Simulation summary

We ran rev-vdW-DF2 on an ordered monolayer of the phosphonic acid C11H25O4P (R-PO(OH)2 → RPO3H* + ½ H2, R = 11-hydroxyundecyl) on bare Ir(111) (5.24 molecules per nm², 1 per cell) (remark: this kind of calculation missed its lab check; such changes were mostly too negative) and found that its Φ_coated − Φ_uncoated is -2.38 eV.

When an ordered monolayer of C6H6O (R-OH → RO* + ½ H2, R = phenyl) on bare Au(111) surface (coverage 4.58 molecules nm⁻², 2 per surface cell) is calculated with rev-vdW-DF2 (remark: this kind of calculation missed its lab check; such changes were mostly too negative; without the herringbone reconstruction), the Φ_coated − Φ_uncoated is -0.66 eV.

When an ordered monolayer of the amine C4H11N (R-NH2 → RNH2*, R = butyl) on bare α-Al2O3(1-102) (4.11 molecules per nm², 1 per cell) is calculated with BEEF-vdW on rev-vdW-DF2 geometries (remark: this kind of calculation missed its lab check; such changes were mostly too negative), the work function change upon coating (vacuum level shift, no band bending) is -2.21 eV.

When an ordered monolayer of the amine C10H6F17N (R-NH2 → RNH2*, R = 1H,1H,2H,2H-perfluorodecyl) on unpassivated (110) face of rutile-structured TiO2 (coverage 2.09 molecules nm⁻², 2 per surface cell) is calculated with optB88-vdW on rev-vdW-DF2 geometries (remark: this kind of calculation missed its lab check; sensitive to the slab's thickness; such changes were mostly too negative), the work function change upon coating (vacuum level shift, no band bending) is -0.74 eV.

When an ordered monolayer of the thiol C7H8S (R-SH → RS* + H*, R = benzyl, H* on a surface anion) on bare (10-10) surface of GaN (coverage 4.06 molecules nm⁻², 2 per surface cell) is calculated with optB88-vdW on rev-vdW-DF2 geometries (remark: this kind of calculation missed its lab check; such changes were mostly too negative), the work function change upon coating (vacuum level shift, no band bending) is -0.89 eV.

When an ordered monolayer of the alkyne C14H26 (R-C≡CH → RCC* + ½ H2, R = dodecyl) on bare (110) surface of RuAl (coverage 3.99 molecules nm⁻², 1 per surface cell) is calculated with optB88-vdW on rev-vdW-DF2 geometries (remark: this kind of calculation missed its lab check; r2SCAN+rVV10's magnetism here may be an artefact; such changes were mostly too negative; noisy by about 0.05 eV), the Φ_coated − Φ_uncoated is -0.70 eV.

When an ordered monolayer of the amine C12H27N (R-NH2 → RNH2*, R = dodecyl) on bare Re(0001) (5.08 molecules per nm², 1 per cell) is calculated with optB88-vdW on rev-vdW-DF2 geometries (remark: this kind of calculation missed its lab check; such changes were mostly too negative; noisy by about 0.05 eV), the Φ_coated − Φ_uncoated is -3.05 eV.

We ran r2SCAN+rVV10 on rev-vdW-DF2 geometries on an ordered monolayer of the sulfonic acid C12H26O3S (R-SO3H → RSO3* + ½ H2, R = dodecyl) on bare Ta(110) surface (coverage 4.35 molecules nm⁻², 1 per surface cell) (remark: this kind of calculation missed its lab check; such changes were mostly too negative) and found that its Φ_coated − Φ_uncoated is -3.73 eV.

We ran r2SCAN+rVV10 on rev-vdW-DF2 geometries on an ordered monolayer of the carboxylic acid C12H25NO2 (R-COOH → RCOO* + H*, R = 11-aminoundecyl, H* on a surface anion) on bare monoclinic ZrO2(-111) (2.25 molecules per nm², 1 per cell) (remark: this kind of calculation missed its lab check; such changes were mostly too negative) and found that its work function change upon coating (vacuum level shift, no band bending) is -0.67 eV.

When an ordered monolayer of the carboxylic acid C7HF5O2 (R-COOH → RCOO* + ½ H2, R = pentafluorophenyl) on bare (100) surface of TiN (coverage 3.74 molecules nm⁻², 2 per surface cell) is calculated with BEEF-vdW on rev-vdW-DF2 geometries (remark: this kind of calculation missed its lab check; such changes were mostly too negative), the Φ_coated − Φ_uncoated is 1.87 eV.

When an ordered monolayer of the carboxylic acid C19H38O2 (R-COOH → RCOO* + ½ H2, R = octadecyl) on bare β-Mo2N-type tetragonal W2N(001) (coverage 3.64 molecules nm⁻², 2 per surface cell) is calculated with r2SCAN+rVV10 on rev-vdW-DF2 geometries (remark: this kind of calculation missed its lab check; such changes were mostly too negative), the Φ_coated − Φ_uncoated is -1.23 eV.

We ran r2SCAN+rVV10 on rev-vdW-DF2 geometries on an ordered monolayer of the phosphonic acid C6H6F9O3P (R-PO(OH)2 → RPO3H* + ½ H2, R = 1H,1H,2H,2H-perfluorohexyl) on bare Ag(111) surface (coverage 3.47 molecules nm⁻², 1 per surface cell) (remark: this kind of calculation missed its lab check; such changes were mostly too negative) and found that its Φ_coated − Φ_uncoated is 1.24 eV.

When an ordered monolayer of the carboxylic acid C13H26O2 (R-COOH → RCOO* + ½ H2, R = dodecyl) on bare Ni(111) surface (coverage 5.5 molecules nm⁻², 2 per surface cell) is calculated with BEEF-vdW on rev-vdW-DF2 geometries (remark: this kind of calculation missed its lab check; such changes were mostly too negative), the Φ_coated − Φ_uncoated is -1.34 eV.

When an ordered monolayer of the thiol C18H38S (R-SH → RS* + ½ H2, R = octadecyl) on bare Co(0001) (3.81 molecules per nm², 1 per cell) is calculated with BEEF-vdW on rev-vdW-DF2 geometries (remark: this kind of calculation missed its lab check; such changes were mostly too negative), the Φ_coated − Φ_uncoated is -1.61 eV.

When an ordered monolayer of the carboxylic acid C3H6O2 (R-COOH → RCOO* + ½ H2, R = ethyl) on bare Al(111) surface (coverage 4.15 molecules nm⁻², 2 per surface cell) is calculated with BEEF-vdW on rev-vdW-DF2 geometries (remark: this kind of calculation missed its lab check; such changes were mostly too negative; a thicker slab binds a little more weakly), the Φ_coated − Φ_uncoated is -1.54 eV.

When an ordered monolayer of the carboxylic acid C5H10O2 (R-COOH → RCOO* + H*, R = butyl, H* on a surface anion) on bare β-Ga2O3(010) (2.91 molecules per nm², 2 per cell) is calculated with r2SCAN+rVV10 on rev-vdW-DF2 geometries (remark: this kind of calculation missed its lab check; such changes were mostly too negative), the work function change upon coating (vacuum level shift, no band bending) is -1.70 eV.

We ran r2SCAN+rVV10 on rev-vdW-DF2 geometries on an ordered monolayer of the carboxylic acid C9H18O2 (R-COOH → RCOO* + H*, R = octyl, H* on a surface anion) on unpassivated (110) face of rutile-structured SnO2 (coverage 3.11 molecules nm⁻², 2 per surface cell) (remark: this kind of calculation missed its lab check; sensitive to the slab's thickness; such changes were mostly too negative) and found that its work function change upon coating (vacuum level shift, no band bending) is -1.82 eV.

We ran BEEF-vdW on rev-vdW-DF2 geometries on an ordered monolayer of the silanetriol C8H20O3Si (O-H* + R-Si(OH)3 → O-Si(OH)2R* + H2O, R = octyl) on hydroxylated monoclinic HfO2(001), with 7.6 bridging OH per nm² (3.79 molecules per nm², 1 per cell) (remark: this kind of calculation missed its lab check; such changes were mostly too negative; the silanes aren't cross-linked) and found that its work function change upon coating (vacuum level shift, no band bending) is -0.57 eV.

We ran rev-vdW-DF2 on an ordered monolayer of the thiol C12H26S (R-SH → RS* + ½ H2, R = dodecyl) on bare CoSi2(111), ending in a Si-Co-Si trilayer (coverage 4.1 molecules nm⁻², 2 per surface cell) (remark: this kind of calculation missed its lab check; such changes were mostly too negative) and found that its Φ_coated − Φ_uncoated is -1.67 eV.

We ran BEEF-vdW on rev-vdW-DF2 geometries on an ordered monolayer of the thiol C12H26S (R-SH → RS* + ½ H2, R = dodecyl) on bare Nb(110) surface (coverage 5.21 molecules nm⁻², 2 per surface cell) (remark: this kind of calculation missed its lab check; such changes were mostly too negative) and found that its Φ_coated − Φ_uncoated is -2.17 eV.

When an ordered monolayer of the thiol C6H6S (R-SH → RS* + ½ H2, R = phenyl) on bare Pd(111) surface (coverage 5.09 molecules nm⁻², 2 per surface cell) is calculated with rev-vdW-DF2 (remark: this kind of calculation missed its lab check; r2SCAN+rVV10's magnetism here may be an artefact; such changes were mostly too negative), the Φ_coated − Φ_uncoated is -2.25 eV.

We ran optB88-vdW on rev-vdW-DF2 geometries on an ordered monolayer of the phosphonic acid C12H27O3P (R-PO(OH)2 → RPO3H* + H*, R = dodecyl, H* on a surface anion) on bare tetragonal SrTiO3(001), TiO2-ended (coverage 2.2 molecules nm⁻², 2 per surface cell) (remark: this kind of calculation missed its lab check; such changes were mostly too negative) and found that its work function change upon coating (vacuum level shift, no band bending) is -0.67 eV.

We ran rev-vdW-DF2 on an ordered monolayer of the carboxylic acid C13H26O2 (R-COOH → RCOO* + ½ H2, R = dodecyl) on bare WC(0001), ending in W (coverage 4.55 molecules nm⁻², 1 per surface cell) (remark: this kind of calculation missed its lab check; such changes were mostly too negative; a carboxylate has bent over, and binds through its carbon too) and found that its Φ_coated − Φ_uncoated is -0.60 eV.

We ran rev-vdW-DF2 on an ordered monolayer of the carboxylic acid C8H8O2 (R-COOH → RCOO* + ½ H2, R = benzyl) on bare Cu(111) (4.55 molecules per nm², 2 per cell) (remark: this kind of calculation missed its lab check; such changes were mostly too negative) and found that its Φ_coated − Φ_uncoated is -0.82 eV.

We ran rev-vdW-DF2 on an ordered monolayer of the alkene C20H40 (C-H* + R-CH=CH2 → C-CH2CH2R*, R = octadecyl) on H-terminated diamond(111), with one H on each top C atom (coverage 5.21 molecules nm⁻², 2 per surface cell) (remark: this kind of calculation missed its lab check; such changes were mostly too negative) and found that its work function change upon coating (vacuum level shift, no band bending) is -0.46 eV.

We ran optB88-vdW on rev-vdW-DF2 geometries on an ordered monolayer of the carboxylic acid C12H22O2 (R-COOH → RCOO* + ½ H2, R = undec-10-enyl) on bare Rh(111) surface (coverage 5.36 molecules nm⁻², 1 per surface cell) (remark: this kind of calculation missed its lab check; such changes were mostly too negative; noisy by about 0.05 eV) and found that its Φ_coated − Φ_uncoated is -1.33 eV.

We ran r2SCAN+rVV10 on rev-vdW-DF2 geometries on an ordered monolayer of the phosphonic acid C10H6F17O3P (R-PO(OH)2 → RPO3* + H2, R = 1H,1H,2H,2H-perfluorodecyl) on bare Pt(111) surface (coverage 3.75 molecules nm⁻², 1 per surface cell) (remark: this kind of calculation missed its lab check; such changes were mostly too negative) and found that its Φ_coated − Φ_uncoated is 0.71 eV.

When an ordered monolayer of the phosphonic acid C18H39O3P (R-PO(OH)2 → RPO3H* + ½ H2, R = octadecyl) on bare β-Mo2N(001) (coverage 3.69 molecules nm⁻², 2 per surface cell) is calculated with rev-vdW-DF2 (remark: this kind of calculation missed its lab check; r2SCAN+rVV10's magnetism here may be an artefact; such changes were mostly too negative; protons moved, so the layer isn't quite the equation's product), the Φ_coated − Φ_uncoated is -1.18 eV.

When an ordered monolayer of the alcohol C12H26O (R-OH → RO* + ½ H2, R = dodecyl) on bare (110) surface of NiAl (coverage 4.33 molecules nm⁻², 1 per surface cell) is calculated with r2SCAN+rVV10 on rev-vdW-DF2 geometries (remark: this kind of calculation missed its lab check; such changes were mostly too negative), the Φ_coated − Φ_uncoated is -1.99 eV.

We ran BEEF-vdW on rev-vdW-DF2 geometries on an ordered monolayer of the sulfonic acid C10H5F17O3S (R-SO3H → RSO3* + H*, R = 1H,1H,2H,2H-perfluorodecyl, H* on a surface anion) on bare w-ZnO(10-10) (coverage 1.99 molecules nm⁻², 1 per surface cell) (remark: this kind of calculation missed its lab check; such changes were mostly too negative) and found that its work function change upon coating (vacuum level shift, no band bending) is 0.88 eV.

When an ordered monolayer of the phosphonic acid C12H27O3P (R-PO(OH)2 → RPO3H* + H*, R = dodecyl, H* on a surface anion) on bare (100) surface of MgO (coverage 3.79 molecules nm⁻², 1 per surface cell) is calculated with r2SCAN+rVV10 on rev-vdW-DF2 geometries (remark: this kind of calculation missed its lab check; such changes were mostly too negative), the work function change upon coating (vacuum level shift, no band bending) is 1.09 eV.

We ran rev-vdW-DF2 on an ordered monolayer of the alcohol C12H26O (R-OH → RO* + H*, R = dodecyl, H* on a surface anion) on bare (110) surface of RuO2 (coverage 2.55 molecules nm⁻², 1 per surface cell) (remark: this kind of calculation missed its lab check; r2SCAN+rVV10's magnetism here may be an artefact; such changes were mostly too negative; without spin, though the layer may be magnetic) and found that its Φ_coated − Φ_uncoated is -0.85 eV.